Calculations on InSc5N6 in Cmmm with r2SCAN meta-GGA yield a formation energy of -1.81 eV/atom. Calculations on C3Si in P-4m2 with PET-OMAD-S (machine-learned potential) yield a volume of 7.9 Å³/atom. Calculations on GaNaCs2Cl6 in P4/mmm with PET-OMat-S (machine-learned potential) yield a bulk modulus of 16 GPa. With DFT-LDA, we obtain for Cd2HgSe3 in P3m1 (remark: doubtful) an elastic constant C44 of 12.62 GPa, a Poisson's ratio (Hill average) of 0.382, a longitudinal speed of sound in a polycrystal of 3.384 km/s, a transverse speed of sound in a polycrystal of 1.479 km/s and an elastic Debye temperature of 164.2 K. With SCAN, we obtain for ordered In0.75Ga0.25As0.25P0.75 in Pmm2 (remark: doubtful: it includes the strain energy of another functional's geometry) a formation energy of -0.33 eV/atom. With PET-OMat-S (machine-learned potential), we obtain for NiO in R-3m (+1% biaxial strain in the (0001) plane) an energy relative to the unstrained cell of 1.703 meV/atom and a mean in-plane stress, positive in tension of 2.950 GPa. Calculations on HfIr2NiSi4 in Pm with DFT-LDA yield a calculated band gap of 0.00 eV. Calculations on Hf2BiKO6 in P4/mmm with r2SCAN meta-GGA yield a mean electron effective mass of 0.47 m_e. Calculations on ordered Sn0.75Si0.25O2 in R-3 with HSE06@PBE yield a calculated band gap of 2.53 eV. Calculations on CoCu3 in R-3m (-3% biaxial strain in the (11-20) plane) with MEAM (force field) yield a volume of 11.4 Å³/atom. Calculations on Ga2HgBa2O6 in R-3m with PBE+D3 (remark: doubtful: it includes the strain energy of another functional's geometry) yield a formation energy of -1.73 eV/atom. With PBE+U, we obtain for Cr2Ti2SrO9 in Pmmn a net magnetic moment of 0.29 μB/atom. Calculations on ScSbSeTe2 in R3m (-1% biaxial strain in the (0001) plane) with vdW-DF-cx (remark: doubtful) yield a density of states within about 0.2 eV of the Fermi level of 0.026 states/eV per atom. With SevenNet-l3i5 (machine-learned potential), we obtain for Ni2Pd5Co3 in P3m1 a bulk modulus of 189 GPa. With r2SCAN meta-GGA, we obtain for a free-standing 2D crystal of PtHfSe3Te (+1.6% biaxial strain in its plane) (remark: doubtful) an ionization energy of 4.78 eV. With PBE+D3(BJ), we obtain for Bi4Sb2Te9 in C2/m (+3% biaxial strain in the (001) plane) an energy relative to the unstrained cell of 11.29 meV/atom and a mean in-plane stress, positive in tension of 1.770 GPa.